Calculated properties

PtCdSn (F4̄3m) by r²SCAN, for the best-conducting or the mean polarisation (remark: above a zero of ε1 at 2.57 eV that is too damped to count) -> energy of the lowest-lying plasmon mode for the most conducting or the mean polarization 12.84 eV
2H-niobium(IV) sulfide by r²SCAN, for the best-conducting or the mean polarisation -> energy of the lowest-lying plasmon mode for the most conducting or the mean polarization 8.38 eV
BaPoI (P4/nmm) by r²SCAN+rVV10, for the best-conducting or the mean polarisation -> energy of the lowest-lying plasmon mode for the most conducting or the mean polarization 2.47 eV
BaMgGeH (P4/nmm) by r²SCAN+rVV10, for the best-conducting or the mean polarisation -> energy of the lowest-lying plasmon mode for the most conducting or the mean polarization 11.28 eV
In₄TaMoS₄ (P6̄m2) by r²SCAN, for the best-conducting or the mean polarisation -> energy of the lowest-lying plasmon mode for the most conducting or the mean polarization 9.29 eV
Zr₆CoAl₂ (P6̄2m) by r²SCAN, for the best-conducting or the mean polarisation -> energy of the lowest-lying plasmon mode for the most conducting or the mean polarization 16.33 eV
CaMgGa (P6̄2m) by r²SCAN, for the best-conducting or the mean polarisation -> energy of the lowest-lying plasmon mode for the most conducting or the mean polarization 11.98 eV
B2 YRh (Pm3̄m), wavelength: 1550, thickness: 10 by r²SCAN, for the best-conducting or the mean polarisation (remark: above a zero of ε1 at 2.42 eV that is too damped to count) -> energy of the lowest-lying plasmon mode for the most conducting or the mean polarization 10.49 eV
PtSbS (P213) by r²SCAN, for the best-conducting or the mean polarisation -> energy of the lowest-lying plasmon mode for the most conducting or the mean polarization 19.47 eV
Ba₂Pd₄Sb₂S (P3̄m1), wavelength: 633, thickness: 10 by PBEsol, for the best-conducting or the mean polarisation -> energy of the lowest-lying plasmon mode for the most conducting or the mean polarization 10.91 eV
C11b rhenium disilicide by r²SCAN, for the best-conducting or the mean polarisation -> energy of the lowest-lying plasmon mode for the most conducting or the mean polarization 2.00 eV
Mg2Ga (P-62m) by r²SCAN, for the best-conducting or the mean polarisation -> energy of the lowest-lying plasmon mode for the most conducting or the mean polarization 12.77 eV
NaSn₂ (P6/mmm) by r²SCAN, for the best-conducting or the mean polarisation (remark: above a zero of ε1 at 0.78 eV that is too damped to count) -> energy of the lowest-lying plasmon mode for the most conducting or the mean polarization 4.46 eV
YPd₄In₃ (Im3̄m) by r²SCAN, for the best-conducting or the mean polarisation (remark: above a zero of ε1 at 2.51 eV that is too damped to count) -> energy of the lowest-lying plasmon mode for the most conducting or the mean polarization 12.06 eV
YPt2Al2 (I4/mmm), wavelength: 633, thickness: 10 by PBE, for the best-conducting or the mean polarisation -> energy of the lowest-lying plasmon mode for the most conducting or the mean polarization 15.26 eV
CaTaN₂ (P6₃/mmc) by r²SCAN+rVV10, for the best-conducting or the mean polarisation -> energy of the lowest-lying plasmon mode for the most conducting or the mean polarization 1.11 eV
SrCdSn (Pnma) by r²SCAN, for the best-conducting or the mean polarisation -> energy of the lowest-lying plasmon mode for the most conducting or the mean polarization 10.70 eV
Ba₂HgSbO₆ (R3̄) by r²SCAN, for the best-conducting or the mean polarisation -> energy of the lowest-lying plasmon mode for the most conducting or the mean polarization 1.97 eV
YMgPdSn (F4̄3m) by r²SCAN, for the best-conducting or the mean polarisation -> energy of the lowest-lying plasmon mode for the most conducting or the mean polarization 13.04 eV
BaPdGe (P213) by r²SCAN, for the best-conducting or the mean polarisation -> energy of the lowest-lying plasmon mode for the most conducting or the mean polarization 9.95 eV
Na₂SnBi (P4/mmm) by r²SCAN+rVV10, for the best-conducting or the mean polarisation -> energy of the lowest-lying plasmon mode for the most conducting or the mean polarization 3.45 eV
LiAgAu₂ (P4/mmm) by r²SCAN, for the best-conducting or the mean polarisation -> energy of the lowest-lying plasmon mode for the most conducting or the mean polarization 7.63 eV
Tl₃NbMo₂S₆ (P6̄2m) by r²SCAN, for the best-conducting or the mean polarisation -> energy of the lowest-lying plasmon mode for the most conducting or the mean polarization 8.81 eV
BaHf2Se4 (C2/m) by r²SCAN+rVV10, for the best-conducting or the mean polarisation -> energy of the lowest-lying plasmon mode for the most conducting or the mean polarization 11.92 eV